DFT results

orthorhombic RbBi3S5 [Pnma, No. 62]; hybrid DFT (HSE06); calculated least direct gap 2.04 eV; calculated band gap with spin-orbit coupling 1.59 eV; calculated least direct gap with spin-orbit coupling 1.67 eV
CrCoRu [P21/m]; DFT (r2SCAN); mean Bader charge (Cr) 0.73 e; mean Bader charge (Co) -0.13 e; mean Bader charge (Ru) -0.60 e
tetragonal Ca2RhPd3Ga4 [P-4m2, No. 115]; DFT (r2SCAN); permittivity at 633 nm (ε1) -12; permittivity at 633 nm (ε2) 14
orthorhombic UPu2S4 [Pbam, No. 55]; DFT (r2SCAN); nearest neighbours (U–S) 2.74 Å; nearest neighbours (Pu–S) 2.87 Å
orthorhombic Ca3ZnGa2 [Cmmm, No. 65]; DFT (r2SCAN); elastic constant (C44) 42.4 GPa; elastic constant (C55) 42.7 GPa; elastic constant (C66) 12.9 GPa
trigonal Hf2Pd4ZnAl [P-3m1, No. 164]; DFT (r2SCAN); electrons per atom (filled shells, Al 3p) 2.4; band centre from the Fermi level (filled shells, Al 3p) -3.19 eV
cubic NbCo4Ni [F-43m, No. 216]; DFT (r2SCAN); wavelength (dip in reflectance) 470 nm; reflectance (dip in reflectance) 52 %
Co4PdGa5 [P4/mmm]; r2SCAN+SOC; orbital moments (spins along c, Pd) 0.001 μB; orbital moments (spins along a, Pd) 0.004 μB
monoclinic Au2ZnBi [P21/m, No. 11]; DFT (r2SCAN); shear modulus 21.4 GPa; Young's modulus 59.5 GPa; Poisson ratio 0.39; density 13.6 g/cm³; hydrostatic bulk modulus 87.6 GPa; universal anisotropy index 0.98
tetragonal Ba2Pd4GaSn3 [P-4m2, No. 115]; DFT (r2SCAN); permittivity at 633 nm (ε1) -10; permittivity at 633 nm (ε2) 9.9
orthorhombic C6H7NO3S [Pca21, No. 29]; r2SCAN+rVV10; calculated least direct gap 4.59 eV
orthorhombic YNbRh2Sb2 [Pmn21, No. 31]; DFT (r2SCAN); hole mass (along a) 0.41 m_e; hole mass (along c) 0.71 m_e